Simulation summary

We ran r2SCAN on the amorphous calcium oxide/tungsten disulfide monolayer heterojunction (remark: a learned potential made the glass; this method failed its lab check) and found that its gate dielectric density is 2.974 g/cm³ and its high-frequency dielectric constant of the insulator is 3.377.
When Mg7InGa5 (Imm2) is calculated with r2SCAN, the electron population outside the atomic regions per formula unit is 0.13.
We ran r²SCAN + spin-orbit coupling on Rh<sub>2</sub>Se<sub>3</sub> (Pbcn, #60) (remark: The undoped crystal's own electrons and holes change the coefficient by 10 μV/K or more up to 10²⁰ per cm³ at 300 K, up to 10²⁰ at 600 K and up to 10²¹ at 900 K, and the second set's often at heavier doping and lower temperature too. Those values, of which some even have their sign reversed, hang on the overlap, and on giving electrons and holes the same relaxation time. r2SCAN can close a real gap) and found that its intrinsic Seebeck coefficient at 600 K is -9 μV K⁻¹ and its intrinsic Seebeck coefficient at 900 K is -5 μV K⁻¹.
We ran HSE06 + spin-orbit coupling on holes in kappa-aluminum fluoride and found that its maximum power factor divided by relaxation time at 300 K is 21 ×10¹⁰ W/(m K² s), its maximum power factor divided by relaxation time at 600 K is 33 ×10¹⁰ W/(m K² s) and its maximum power factor divided by relaxation time at 900 K is 39 ×10¹⁰ W/(m K² s).
We ran r2SCAN on Pd<sub>9</sub>PtZn<sub>2</sub> (P4/mmm, #123) and found that its main component V<sub>zz</sub> of the EFG tensor at Pt is -6.89 ×10²¹ V/m² and its EFG asymmetry parameter η at the Pt site is 0.00.
We ran r²SCAN+rVV10 on K<sub>2</sub>IrBr<sub>4</sub>F<sub>2</sub> (C2/m, #12) and found that its magnitude of the Ir spin magnetic moment with spin-orbit coupling is 0.15 Bohr magnetons.
When Y on W's site in WO3 (P21/c) (in the growth that favours it most) is calculated with r²SCAN with HSE06 band edges, the formation energy E<sub>f</sub> of the defect with charge +2 for a Fermi level at the top of the valence band is 3.34 eV, the formation energy E<sub>f</sub> of the defect with charge +1 for a Fermi level at the top of the valence band is 4.26 eV, the formation energy E<sub>f</sub> of the defect with charge 0 for a Fermi level at the top of the valence band is 5.12 eV and the formation energy E<sub>f</sub> of the defect with charge -3 for a Fermi level at the top of the valence band is 9.58 eV.
We ran r²SCAN+U on PbFeGe<sub>3</sub>O<sub>7</sub>(OH)<sub>2</sub>·H<sub>2</sub>O (P2<sub>1</sub>/m, #11) (temperature: 300 K) and found that its phonon frequency at which cumulative κ<sub>lat</sub> reaches 90% of the total is 233 cm⁻¹.